## SrLa₂Ru intermetallic [P3̄m1]
r2SCAN results
colour CIELAB (L*): 77
colour CIELAB (a*): -2
colour CIELAB (b*): 3
colour CIELAB (C*): 4

## CaTaIr₂ intermetallic [P4/mmm]
r2SCAN results
colour CIELAB (L*): 75
colour CIELAB (a*): -2
colour CIELAB (b*): -2
colour CIELAB (C*): 2

## Ca₂Pd₆P (calcium palladium phosphide) [R3̄m]
r2SCAN results
colour CIELAB (L*): 72
colour CIELAB (a*): -1
colour CIELAB (b*): 0.00
colour CIELAB (C*): 1

## Sc6GeTe2Se3 [C2/m]
r2SCAN results
colour CIELAB (L*): 62
colour CIELAB (a*): 1
colour CIELAB (b*): -1
colour CIELAB (C*): 1

## HfCoNiPt intermetallic [Pmmm]
r2SCAN results
colour CIELAB (L*): 82
colour CIELAB (a*): -2
colour CIELAB (b*): 1
colour CIELAB (C*): 2

## TiFe₆Sn₆ intermetallic [P6/mmm]
r2SCAN results
colour CIELAB (L*): 78
colour CIELAB (a*): 4
colour CIELAB (b*): 4
colour CIELAB (C*): 6

## Mg₂Ir₃Sn intermetallic [Cmmm]
r2SCAN results
colour CIELAB (L*): 76
colour CIELAB (a*): 1
colour CIELAB (b*): 3
colour CIELAB (C*): 3

## Mg2IrCu [Fm-3m]
r2SCAN results
colour CIELAB (L*): 85
colour CIELAB (a*): 0.00
colour CIELAB (b*): 9
colour CIELAB (C*): 9